Calculated properties

HfTiV2O8 (Immm) was studied in SevenNet-l3i5 (machine-learned potential), where its G_H equals 89.85 GPa, its Young's modulus E in the Hill approximation equals 237.5 GPa, its Γ-point frequency of the computational cell's topmost phonon branch equals 766.7 1/cm, its alloy formation enthalpy from the Cmmm parent compounds TiVO₄ and HfVO₄ equals -0.163 meV per atom, its Hill-averaged Poisson ratio equals 0.322 and its polycrystalline longitudinal sound velocity equals 7.707 km s⁻¹.

Within PET-MAD-S 1.6 (machine-learned potential), cubic Cd₄SSe₃ (P4̄3m) is found to have a G_H of 15.22 GPa, a Young's modulus E in the Hill approximation of 41.53 GPa, an alloy formation enthalpy from the F4̄3m parent compounds CdSe and CdS of 3.531 meV per atom, a Hill-averaged Poisson ratio of 0.364, a polycrystalline longitudinal sound velocity of 3.656 km s⁻¹ and a transverse acoustic velocity v_T in polycrystalline form of 1.688 km s⁻¹.

Within SevenNet-l3i5 (machine-learned potential), tetragonal GaO₈P₂Sc (P4̄) is found to have a G_H of 14.09 GPa, a Young's modulus E in the Hill approximation of 33.76 GPa, a Γ-point frequency of the computational cell's topmost phonon branch of 1135 1/cm, a Hill-averaged Poisson ratio of 0.198, a polycrystalline longitudinal sound velocity of 4.000 km s⁻¹ and a transverse acoustic velocity v_T in polycrystalline form of 2.454 km s⁻¹.

Within PET-MAD-S 1.6 (machine-learned potential), trigonal C₂SiTi (P3m1) is found to have a G_H of 97.65 GPa, a Young's modulus E in the Hill approximation of 249.7 GPa, a stiffness matrix element C11 of 354.4 GPa, a stiffness matrix element C12 of 128.9 GPa, a stiffness matrix element C13 of 125.6 GPa and a stiffness matrix element C33 of 246.4 GPa.

Within PET-OMAD-S (machine-learned potential), PdAuSn8 (C222) is found to have a G_H of 12.36 GPa, a Young's modulus E in the Hill approximation of 34.75 GPa, a Γ-point frequency of the computational cell's topmost phonon branch of 157.4 1/cm and an alloy formation enthalpy from the Ccce parent compounds AuSn₄ and PdSn₄ of -1.325 meV per atom.

Within rigid-ion Morse (force field), MgZnSi2O6 (R3) is found to have a G_H of 78.39 GPa, a Young's modulus E in the Hill approximation of 207.2 GPa, a Γ-point frequency of the computational cell's topmost phonon branch of 920.5 1/cm, an alloy formation enthalpy from the R3̄ parent compounds ZnSiO₃ and MgSiO₃ of 0.063 meV per atom, a Hill-averaged Poisson ratio of 0.322 and a polycrystalline longitudinal sound velocity of 8.249 km s⁻¹.

orthorhombic GeO₈SiSn₂ (Immm) was studied in rigid-ion Morse (force field), where its G_H equals 129.4 GPa, its Young's modulus E in the Hill approximation equals 331.8 GPa, its Γ-point frequency of the computational cell's topmost phonon branch equals 939.5 1/cm and its alloy formation enthalpy from the Cmmm parent compounds SnSiO₄ and SnGeO₄ equals 7.380 meV per atom.

orthorhombic MnNi₂P₂Sc (Pmc2₁) was studied in PET-OMat-S (machine-learned potential), where its G_H equals 72.28 GPa and its Young's modulus E in the Hill approximation equals 181.4 GPa.

Within SevenNet-l3i5 (machine-learned potential), orthorhombic B₄Mn₄Ti₃V (Amm2) is found to have a G_H of 122.8 GPa, a Young's modulus E in the Hill approximation of 319.8 GPa, a Γ-point frequency of the computational cell's topmost phonon branch of 757.2 1/cm, an alloy formation enthalpy from the Fmmm parent compounds VMnB and TiMnB of -43.10 meV per atom, a Hill-averaged Poisson ratio of 0.302 and a polycrystalline longitudinal sound velocity of 8.257 km s⁻¹.

monoclinic AlAs₂Bi₂Ga₃ (Cm) was studied in PET-MAD-S 1.6+D3(BJ) (machine-learned potential), where its G_H equals 32.97 GPa, its Young's modulus E in the Hill approximation equals 82.25 GPa, its Hill-averaged Poisson ratio equals 0.247, its polycrystalline longitudinal sound velocity equals 3.965 km s⁻¹, its transverse acoustic velocity v_T in polycrystalline form equals 2.297 km s⁻¹ and its Debye temperature Θ_D from the average sound velocity equals 253.9 K.

Within PBEsol, monoclinic HfO₄W (P2₁) (remark: doubtful) is found to have a G_H of 102.6 GPa, a Young's modulus E in the Hill approximation of 271.7 GPa, a Hill-averaged Poisson ratio of 0.324, a polycrystalline longitudinal sound velocity of 5.995 km s⁻¹, a transverse acoustic velocity v_T in polycrystalline form of 3.058 km s⁻¹ and a Debye temperature Θ_D from the average sound velocity of 462.2 K.

rhombohedral Bi₂FeO₆Ru (R3) was studied in MACE-MPA-0 (machine-learned potential), where its G_H equals 37.69 GPa, its Young's modulus E in the Hill approximation equals 97.21 GPa, its stiffness matrix element C11 equals 121.8 GPa, its stiffness matrix element C12 equals 51.61 GPa, its stiffness matrix element C13 equals 56.87 GPa and its stiffness matrix element C33 equals 119.3 GPa.

Within LDA, cubic ClCs (Pm3̄m) is found to have a G_H of 14.20 GPa, a Young's modulus E in the Hill approximation of 35.79 GPa, a stiffness matrix element C11 of 44.49 GPa, a stiffness matrix element C12 of 15.08 GPa, a stiffness matrix element C44 of 13.87 GPa and a Hill-averaged Poisson ratio of 0.260. As measured, it has a shear modulus of 10 GPa (cubic, 293 K, polycrystal average from single-crystal data), a Young's modulus of 25.17 GPa (ClCs structure, polycrystal, 298 K, Voigt-Reuss-Hill average of single-crystal constants, from single-crystal elastic constants), a C11 of 36.6 GPa (cubic, single crystal, 298 K), a C12 of 9.2 GPa (single crystal, 293 K, ultrasonic), a C44 of 8 GPa (single crystal, 293 K, ultrasonic) and a Poisson's ratio of 0.27.

Within PET-MAD-S 1.6 (machine-learned potential), monoclinic S₈SnTiW₂ (C2/m) is found to have a G_H of 30.17 GPa, a Young's modulus E in the Hill approximation of 74.08 GPa, a Γ-point frequency of the computational cell's topmost phonon branch of 392.5 1/cm, a Hill-averaged Poisson ratio of 0.228, a polycrystalline longitudinal sound velocity of 4.008 km s⁻¹ and a transverse acoustic velocity v_T in polycrystalline form of 2.380 km s⁻¹.

Within MACE-MPA-0 (machine-learned potential), orthorhombic Co₂FeP₂W (Pmn2₁) is found to have a G_H of 96.03 GPa and a Young's modulus E in the Hill approximation of 249.9 GPa.

Within PET-MAD-S 1.6 (machine-learned potential), monoclinic GaInP₂ (Cm) is found to have a G_H of 39.82 GPa, a Young's modulus E in the Hill approximation of 100.7 GPa, a Hill-averaged Poisson ratio of 0.264, a Vickers hardness (empirical model) of 6.013 GPa, a polycrystalline longitudinal sound velocity of 5.264 km s⁻¹ and a transverse acoustic velocity v_T in polycrystalline form of 2.981 km s⁻¹.

monoclinic HgMgSeTe (Cm) was studied in PET-OMat-S (machine-learned potential), where its G_H equals 13.80 GPa and its Young's modulus E in the Hill approximation equals 36.89 GPa.

Mn2FeSn (Ama2) was studied in SevenNet-l3i5 (machine-learned potential), where its G_H equals 57.61 GPa, its Young's modulus E in the Hill approximation equals 150.7 GPa, its Hill-averaged Poisson ratio equals 0.308, its polycrystalline longitudinal sound velocity equals 4.962 km s⁻¹, its transverse acoustic velocity v_T in polycrystalline form equals 2.612 km s⁻¹ and its Debye temperature Θ_D from the average sound velocity equals 360.9 K.

Within PET-OMat-S (machine-learned potential), hexagonal N₂NbTa (P6̄) is found to have a G_H of 168.9 GPa, a Young's modulus E in the Hill approximation of 425.1 GPa, a stiffness matrix element C11 of 490.4 GPa, a stiffness matrix element C12 of 213.1 GPa, a stiffness matrix element C13 of 158.1 GPa and a stiffness matrix element C33 of 605.9 GPa.

Within rigid-ion Morse (force field), monoclinic O₈Si₃Sn (P2) (remark: doubtful: it relaxed to a cell whose proportions differ from the given one's by over 8%) is found to have a G_H of 58.19 GPa, a Young's modulus E in the Hill approximation of 155.4 GPa, a Γ-point frequency of the computational cell's topmost phonon branch of 985.4 1/cm, a Hill-averaged Poisson ratio of 0.336, a polycrystalline longitudinal sound velocity of 7.006 km s⁻¹ and a transverse acoustic velocity v_T in polycrystalline form of 3.484 km s⁻¹.

CdMgHg2STe3 (Pm) was studied in MACE-MPA-0 (machine-learned potential), where its G_H equals 13.74 GPa, its Young's modulus E in the Hill approximation equals 36.64 GPa, its Γ-point frequency of the computational cell's topmost phonon branch equals 287.3 1/cm, its alloy formation enthalpy from the Pmm2 parent compounds CdHg₃STe₃ and CdMg₃STe₃ equals 9.741 meV per atom, its Hill-averaged Poisson ratio equals 0.333 and its polycrystalline longitudinal sound velocity equals 3.061 km s⁻¹.

Within PET-OMat-S+D3(BJ) (machine-learned potential), tetragonal Li₃PSe₄ (I4̄2m) is found to have a G_H of 7.93 GPa, a Young's modulus E in the Hill approximation of 21.94 GPa, a stiffness matrix element C11 of 39.89 GPa, a stiffness matrix element C12 of 27.06 GPa, a stiffness matrix element C13 of 29.70 GPa and a stiffness matrix element C33 of 32.78 GPa.

trigonal CaO₃Zr (P3m1) was studied in LDA, where its G_H equals 48.30 GPa, its Young's modulus E in the Hill approximation equals 131.5 GPa, its stiffness matrix element C11 equals 266.1 GPa, its stiffness matrix element C12 equals 182.2 GPa and its stiffness matrix element C13 equals 103.2 GPa. When CaO3Zr (Pnma) is measured, the Young's modulus is 180 GPa (ceramic).

monoclinic GeHf₂N₈Si₃ (Pm) was studied in MACE-MPA-0 (machine-learned potential), where its G_H equals 43.85 GPa, its Young's modulus E in the Hill approximation equals 120.1 GPa and its Γ-point frequency of the computational cell's topmost phonon branch equals 867.3 1/cm.